Computed values

Compound & Symmetry & Case & experiment & Theory & Result \\
\hline
PbCdS$_2$ & R$\bar{3}$m & - & - & DFT-PBEsol & Voigt–Reuss–Hill shear modulus 27.63 GPa; VRH Young's modulus 73.43 GPa; C$_{11}$ 106.3 GPa; C$_{12}$ 54.11 GPa; C$_{13}$ 55.60 GPa \\
PbTiCl$_6$ & R3 & - & - & PET-OMat-S+D3(BJ) (machine-learned potential) & Voigt–Reuss–Hill shear modulus 5.79 GPa; VRH Young's modulus 15.19 GPa; C$_{11}$ 25.73 GPa; C$_{12}$ 16.14 GPa; C$_{13}$ 5.67 GPa; C$_{33}$ 19.63 GPa \\
strontium barium hafnium oxide (SrBaHf₂O₆) & P4/mmm, tetragonal & keeping the SrPbHf₂O₆ lattice & - & SevenNet-l3i5 (machine-learned potential) & Voigt–Reuss–Hill shear modulus 100.3 GPa; VRH Young's modulus 251.9 GPa; C$_{11}$ 345.1 GPa; C$_{12}$ 86.84 GPa; C$_{13}$ 84.80 GPa; C$_{33}$ 344.5 GPa \\
Co3InO6 & R3 & - & - & PET-OMat-S (machine-learned potential) & Voigt–Reuss–Hill shear modulus 98.06 GPa; VRH Young's modulus 251.0 GPa; C$_{11}$ 328.1 GPa; C$_{12}$ 136.9 GPa; C$_{13}$ 131.4 GPa; C$_{33}$ 265.5 GPa \\
KLaTa$_2$O$_6$ & P4/mmm & - & - & MACE-MPA-0 (machine-learned potential) & Voigt–Reuss–Hill shear modulus 66.77 GPa; VRH Young's modulus 179.4 GPa; C$_{11}$ 345.5 GPa; C$_{12}$ 107.6 GPa; C$_{13}$ 112.5 GPa; C$_{33}$ 365.7 GPa \\
HgAg6Cl8 & Fm-3m & - & - & PET-OMat-S (machine-learned potential) & Voigt–Reuss–Hill shear modulus 5.35 GPa; VRH Young's modulus 15.27 GPa; C$_{11}$ 41.69 GPa; C$_{12}$ 30.68 GPa; C$_{13}$ 31.31 GPa; C$_{33}$ 41.39 GPa \\
Hf3Nb2N5 & R-3m & - & - & PET-OMat-S (machine-learned potential) & Voigt–Reuss–Hill shear modulus 121.8 GPa; VRH Young's modulus 316.3 GPa; C$_{11}$ 417.6 GPa; C$_{12}$ 163.8 GPa; C$_{13}$ 208.2 GPa; C$_{33}$ 363.2 GPa \\
InGaP2 & P3m1 & - & - & SevenNet-l3i5+D3(BJ) (machine-learned potential) & Voigt–Reuss–Hill shear modulus 32.45 GPa; VRH Young's modulus 83.17 GPa; C$_{11}$ 105.4 GPa; C$_{12}$ 39.10 GPa; C$_{13}$ 37.51 GPa; C$_{33}$ 135.6 GPa \\
ordered NiSi$_{0.75}$Ge$_{0.25}$ & Pm & - & - & MACE-MPA-0 (machine-learned potential) & Voigt–Reuss–Hill shear modulus 70.31 GPa; VRH Young's modulus 183.5 GPa; Poisson's ratio (Voigt–Reuss–Hill average) 0.305; speed of sound (longitudinal, polycrystalline) 6.199 km/s; shear sound speed (polycrystalline) 3.284 km/s; Debye characteristic temperature from elastic data 471.2 K \\
rock-salt CdS & - & - & CdS (P63mc): Young's modulus = 45 GPa; CdS (hexagonal, P63mc): shear modulus = 15 GPa (polycrystal, 293 K) & DFT-PBE & Voigt–Reuss–Hill shear modulus 33.97 GPa; VRH Young's modulus 88.18 GPa; C$_{11}$ 119.5 GPa; C$_{12}$ 49.44 GPa; C$_{44}$ 33.29 GPa \\
FeNiBi2 & Cmmm & - & - & MACE-MPA-0 (machine-learned potential) & Voigt–Reuss–Hill shear modulus 24.55 GPa; VRH Young's modulus 66.73 GPa; Poisson's ratio (Voigt–Reuss–Hill average) 0.359; speed of sound (longitudinal, polycrystalline) 3.210 km/s; shear sound speed (polycrystalline) 1.506 km/s; Debye characteristic temperature from elastic data 184.6 K \\
AlN & - & - & shear modulus = 131 GPa, Young's modulus = 310 GPa (ceramic, 99.8% pure), C11 = 410 GPa, C12 = 149 GPa (wurtzite, 298 K), C13 = 100 GPa (wurtzite, 300 K), C33 = 395 GPa (wurtzite) & MACE-MPA-0 (machine-learned potential) & Voigt–Reuss–Hill shear modulus 107.5 GPa; VRH Young's modulus 267.7 GPa; C$_{11}$ 360.7 GPa; C$_{12}$ 133.0 GPa; C$_{13}$ 90.20 GPa; C$_{33}$ 262.4 GPa \\
ZrSe$_2$ & P$\bar{3}$m1 & - & - & DFT (LDA) & Voigt–Reuss–Hill shear modulus 26.12 GPa; VRH Young's modulus 63.07 GPa; C$_{11}$ 117.5 GPa; C$_{12}$ 23.64 GPa; C$_{13}$ 8.82 GPa; C$_{33}$ 44.73 GPa \\
LiGaS$_2$ & P3m1 & - & - & PET-MAD-S 1.6 (machine-learned potential) & Voigt–Reuss–Hill shear modulus 19.44 GPa; VRH Young's modulus 50.62 GPa; C$_{11}$ 84.10 GPa; C$_{12}$ 38.45 GPa; C$_{13}$ 20.02 GPa; C$_{33}$ 65.48 GPa \\
GaCu$_2$InO$_4$ & P2/m & - & - & MACE-MPA-0 (machine-learned potential) & Voigt–Reuss–Hill shear modulus 46.07 GPa; VRH Young's modulus 123.5 GPa; Poisson's ratio (Voigt–Reuss–Hill average) 0.340; speed of sound (longitudinal, polycrystalline) 5.609 km/s; shear sound speed (polycrystalline) 2.761 km/s; Debye characteristic temperature from elastic data 393.5 K \\
Pd$_3$NiSi$_4$ & R3 & - & - & MACE-MPA-0 (machine-learned potential) & Voigt–Reuss–Hill shear modulus 26.73 GPa; VRH Young's modulus 75.35 GPa; C$_{11}$ 161.7 GPa; C$_{12}$ 120.4 GPa; C$_{13}$ 111.0 GPa; C$_{33}$ 256.2 GPa \\